Computed values

DFT-HSE06 gives a sheet of ZrSnS2Se2 an electron affinity of 6.3 eV.
GW (G0W0@PBE) predicts that Ge₃As₄ in #215 (remark: doubtful: the step to a band edge, which was taken from another method's bands, may not hold here) has a calculated smallest direct gap of 0.541 eV.